## rhombohedral Sn3GeSi4C8 (R3m)
PBEsol results
density: 5.268 g/cm³
nearest-neighbor distance averaged over all atoms: 1.936 Å
a: 6.563 Å
c-axis lattice parameter: 16.15 Å
mean nearest-neighbour (NN) distance of tin for a coordination number of 4: 2.110 Å
mean nearest-neighbour (NN) distance of germanium for a coordination number of 4: 1.994 Å

## Zr4O4Te3S (R3)
PBE results
density: 6.446 g/cm³
nearest-neighbor distance averaged over all atoms: 2.349 Å
a: 8.469 Å
c-axis lattice parameter: 10.50 Å
mean nearest-neighbour (NN) distance of sulfur for a coordination number of 11: 3.055 Å
mean nearest-neighbour (NN) distance of tellurium for a coordination number of 11: 3.140 Å

## cubic Co3Cu (Pm-3m)
PBEsol results
density: 9.277 g/cm³
nearest-neighbor distance averaged over all atoms: 2.478 Å
a: 3.504 Å
mean nearest-neighbour (NN) distance of copper for a coordination number of 12: 2.478 Å
mean nearest-neighbour (NN) distance of cobalt for a coordination number of 12: 2.478 Å

## cubic CaZnMn4Se8 (F-43m)
PBEsol results
remark: not the ground state
density: 5.060 g/cm³
nearest-neighbor distance averaged over all atoms: 2.533 Å
a: 10.79 Å
mean nearest-neighbour (NN) distance of zinc for a coordination number of 4: 2.517 Å
mean nearest-neighbour (NN) distance of calcium for a coordination number of 4: 2.670 Å

## Hf7TaC5 (Cm)
PBEsol results
density: 13.03 g/cm³
nearest-neighbor distance averaged over all atoms: 2.216 Å
a: 11.07 Å
b lattice parameter: 6.488 Å
c-axis lattice parameter: 6.496 Å
∠(a, c) of the conventional cell: 125.5 degrees

## Y3LuO6 (Cm)
r²SCAN results
density: 6.705 g/cm³
nearest-neighbor distance averaged over all atoms: 2.243 Å
a: 13.23 Å
b lattice parameter: 3.636 Å
c-axis lattice parameter: 6.289 Å
∠(a, c) of the conventional cell: 118.3 degrees

## trigonal ordered Mg0.25Cd0.75O (P3m1)
PBEsol results
density: 5.803 g/cm³
nearest-neighbor distance averaged over all atoms: 2.109 Å
a: 3.508 Å
c-axis lattice parameter: 11.43 Å
mean nearest-neighbour (NN) distance of cadmium for a coordination number of 4: 2.181 Å
mean nearest-neighbour (NN) distance of magnesium for a coordination number of 4: 2.052 Å

## ScNbO4 (I41/a)
r²SCAN results
density: 5.091 g/cm³
nearest-neighbor distance averaged over all atoms: 1.932 Å
a: 5.006 Å
c-axis lattice parameter: 10.51 Å
mean nearest-neighbour (NN) distance of niobium for a coordination number of 4: 1.885 Å